* O<sub>2</sub>/(2×1)-O/W(110) with half a monolayer of threefold-site O, coverage 0.88 per nm², intact: r²SCAN+rVV10 (remark: a lower site may have been missed; at best metastable, as a reacted form is lower in r2SCAN+rVV10) shortest interfacial O-W bond, adsorbate O to substrate W 1.99 angstrom, largest Δr(O–O) upon adsorption 0.286 angstrom